DFT results

r²SCAN+rVV10 run on (100) germanium with a 2×1 dimer reconstruction and every dimer atom singly H-terminated, etch step (*Ge)2(*GeH)GeCl + HCl(g) → (*Ge)2GeCl2 + *GeH2 (HCl breaking the Ge-Ge dimer bond), 1.28 nm² cell finished: ZPE correction to E_a (adsorbed state → TS) = -0.08 eV, change in zero-point energy from the separated reactants to the transition state = -0.05 eV, zero-point energy correction to the adsorption energy prior to reaction = 0.04 eV, ΔZPE_rxn (separated reactants → product) = 0.05 eV
r²SCAN+rVV10 run on (101) surface of α-cristobalite SiO₂ at a coverage of 4.9 NH₂ nm⁻², reaction N-H* + SiH(NMe2)3 → N-SiH(NMe2)2* + HNMe2 (first ligand exchange), 1.63 nm² cell (remark: the surface is metastable, as it has a lower form) finished: ΔZPE (adsorbed reactants → transition state) = -0.05 eV, ZPE(TS) − ZPE(separated reactants) = -0.05 eV, ZPE correction to the pre-reaction adsorption energy = 0.00 eV, ΔE_ZPE of reaction, separated products minus separated reactants = -0.02 eV
r²SCAN+rVV10 run on Si(111) covered by 1 ML Cl (one per top Si atom), etch step (*Si)3SiCl + H(g) → (*Si)2SiHCl + *Si• (H• breaking the Si-Si back bond), 1.15 nm² cell (remark: the saddle may be that of another motion) finished: ΔZPE of activation from the adsorbed state = 0.02 eV, zero-point vibrational energy correction to the TS energy, with separated reactants as the zero of energy = 0.05 eV
r²SCAN+rVV10 run on clean GaAs(110), reaction PH2C(CH3)3(g) → PHC(CH3)3* + H* (dissociative adsorption; PHC(CH3)3 goes to the Ga atom and H to the As atom) at two bonded surface atoms (bare Ga and bare As), 1.35 nm² cell finished: zero-point vibrational energy (ZPVE) correction to the barrier height, measured from the adsorbed state = -0.12 eV, ZPE correction to the apparent activation barrier, measured from the separated reactants = -0.09 eV, ZPE correction to the adsorption energy of the unreacted adsorbed state = 0.03 eV, change in zero-point energy from the separated reactants to the product = -0.02 eV